monoclinic Y4CPS2 [P2/m, No. 10] by r²SCAN => field gradient Vzz (C) 0.22 ×10²¹ V/m², field gradient's asymmetry (C) 0.08, field gradient Vzz (P) 0.64 ×10²¹ V/m², field gradient's asymmetry (P) 0.26
tetragonal BeAg2GeO4 [I-4, No. 82] by r²SCAN => field gradient Vzz (Be) 0.012 ×10²¹ V/m², field gradient's asymmetry (Be) 0.00, quadrupole coupling size (Be) 0.016 MHz, highest NQR line (Be) 0.008 MHz, field gradient Vzz (Ge) 0.00 ×10²¹ V/m², field gradient Vzz (O) 7.69 ×10²¹ V/m²
orthorhombic GaPd6Sc [Cmmm, No. 65] by r²SCAN => field gradient Vzz (Sc) -1.22 ×10²¹ V/m², field gradient's asymmetry (Sc) 0.78, quadrupole coupling size (Sc) 6.50 MHz, highest NQR line (Sc) 1.30 MHz, field gradient Vzz (Ga) 2.17 ×10²¹ V/m², field gradient's asymmetry (Ga) 0.95
tetragonal PbAgTlF6 [P42nm, No. 102] by r²SCAN => field gradient Vzz (Tl) 8.55 ×10²¹ V/m², field gradient's asymmetry (Tl) 0.97, field gradient Vzz (Ag) 3.94 ×10²¹ V/m², field gradient's asymmetry (Ag) 0.43, field gradient Vzz (Pb) 10.4 ×10²¹ V/m², field gradient's asymmetry (Pb) 0.19
tetragonal FrSeH [I4/m, No. 87] by r2SCAN+rVV10 => field gradient Vzz (H) 1.57 ×10²¹ V/m², field gradient's asymmetry (H) 0.00, quadrupole coupling size (H) 0.108 MHz, highest NQR line (H) 0.081 MHz, field gradient Vzz (Se) 40.7 ×10²¹ V/m², field gradient's asymmetry (Se) 0.07
BaPt6Si4 [P1] by r²SCAN => field gradient Vzz (Ba) -3.89 ×10²¹ V/m², field gradient's asymmetry (Ba) 0.63, quadrupole coupling size (Ba) 22.2 MHz, highest NQR line (Ba) 11.8 MHz
rhombohedral TaScBa2Se6 [R-3m, No. 166] by r2SCAN+rVV10 => field gradient Vzz (Sc) -1.03 ×10²¹ V/m², field gradient's asymmetry (Sc) 0.00, quadrupole coupling size (Sc) 5.48 MHz, highest NQR line (Sc) 1.17 MHz
tetragonal Al4FeLa2Ge2 [I4/mmm, No. 139] by r²SCAN => field gradient Vzz (La) 4.82 ×10²¹ V/m², field gradient's asymmetry (La) 0.07, quadrupole coupling size (La) 24.0 MHz, highest NQR line (La) 5.15 MHz, field gradient Vzz (Fe) 3.48 ×10²¹ V/m², field gradient's asymmetry (Fe) 0.03